DFT-LDA run on Ir2PtCoSi4 in Pm finished: DOS within ~0.2 eV of E_F = 0.264 states/eV per atom
PW91 run on MoTaS4, 2D sheet, in the unit cell of MoReS4 finished: DOS within ~0.2 eV of E_F = 0.530 states/eV per atom
SCAN run on RuIrNiAl3 in P4mm finished: DOS within ~0.2 eV of E_F = 0.257 states/eV per atom
vdW-DF-cx run on Ni3Zn3Pb2 in Pmm2 finished: DOS within ~0.2 eV of E_F = 0.563 states/eV per atom
GGA-PBE run on Ge2S3Se in P3m1 finished: DOS within ~0.2 eV of E_F = 0.150 states/eV per atom
DFT-LDA run on Li2PdCd in Fm-3m finished: DOS within ~0.2 eV of E_F = 0.311 states/eV per atom, mean Fermi speed = 9.206 10⁵ m/s
revPBE run on Mo2PtAg in Pmm2, -3.6% uniaxial strain parallel to [010] finished: DOS within ~0.2 eV of E_F = 0.541 states/eV per atom
PBE+D3(BJ) run on TaWS2Se2 in P-6m2, +1.5% equibiaxial strain in (0001) finished: DOS within ~0.2 eV of E_F = 0.445 states/eV per atom, total energy per atom referenced to zero strain = 6.489 meV atom⁻¹, mean in-plane stress σ_∥ (positive = tensile) = 3.531 GPa